Simulation summary

We ran r²SCAN+rVV10 on PtBrCl [P2<sub>1</sub>] and found that its formation energy is -0.42 eV per atom. We ran r²SCAN on Ni<sub>3</sub>Bi<sub>2</sub>S<sub>2</sub> [I2<sub>1</sub>3] and found that its density is 8.56 g/cm³, its energy above competing phases is -11 meV/atom, its cohesive energy is 3.81 eV/atom and its states at Fermi level is 0.24 per eV per atom. Measurements on Ni3Bi2S2 (parkerite, Pmc21) find a density of 8.4 g/cm³.